DFT results

- Li4TaNb3O12 [R3], neutral Ta vacancy (V_Ta), tantalum-rich environment: DFT (r2SCAN) defect formation energy 14.4 eV
- ordered InSb0.5As0.5 [P-4m2], neutral As vacancy (V_As), arsenic-rich environment: r2SCAN+rVV10 defect formation energy 2.6 eV
- ordered Mg0.2Cd0.8S [R3m], neutral Cd vacancy (V_Cd), Wyckoff position 3a at (0, 0, 0.8), Cd-rich limit: r2SCAN+rVV10 defect formation energy 4.3 eV
- AgSbF6 [Ia-3], neutral Sb vacancy (V_Sb), antimony-rich environment: DFT (r2SCAN) defect formation energy 10.8 eV
- Bi2(CO3)3 [I213], neutral Bi vacancy (V_Bi), bismuth-rich environment: DFT (r2SCAN) defect formation energy 7.1 eV
- L21 Co2TiSn, neutral Sn vacancy (V_Sn), tin-rich environment: DFT (r2SCAN) (remark: ends as Co on Sn's site beside a vacancy of Co) defect formation energy 2.0 eV
- antiperovskite Co4N, neutral Co vacancy (V_Co), Wyckoff position 1a at (0, 0, 0), Co-rich limit: DFT (r2SCAN) defect formation energy 0.5 eV
- URuB4 [Cmmm], neutral Ru vacancy (V_Ru), ruthenium-rich environment: DFT (r2SCAN) defect formation energy 2.2 eV
- Ba3B6O11F2 [P21], neutral B vacancy (V_B), Wyckoff position 2a at (0.29, 0.38, 0.2), B-rich limit: DFT (r2SCAN) defect formation energy 9.1 eV
- Ag6GeO4(SO4) [I41/amd], neutral Ag vacancy (V_Ag), 8e (0, 0.25, 0.11), Ag-rich environment: DFT (r2SCAN) defect formation energy 0.8 eV
- NiAs-type CoSb, neutral Sb vacancy (V_Sb), antimony-rich environment: DFT (r2SCAN) (remark: ends as Co on Sb's site beside a vacancy of Co) defect formation energy 2.5 eV
- Tb2Pd2Pb [P4/mbm], neutral Pd vacancy (V_Pd), palladium-rich environment: DFT (r2SCAN) defect formation energy 1.6 eV
- La2Si2O7 [P1], neutral Si vacancy (V_Si), Wyckoff position 1a at (0.46, 0.87, 0.05), Si-rich limit: DFT (r2SCAN) defect formation energy 11.7 eV
- La6WO12 [R-3], neutral W vacancy, W-rich: DFT (r2SCAN) defect formation energy 15.1 eV
- BaMg2 [P63/mmc], neutral Mg vacancy (V_Mg), Wyckoff position 6h (0.84, 0.68, 0.25), in the Mg-rich limit: DFT (r2SCAN) defect formation energy 0.9 eV
- ordered W0.5Mo0.5 [Fd-3m], neutral W vacancy (V_W), tungsten-rich environment: DFT (r2SCAN) defect formation energy 3.4 eV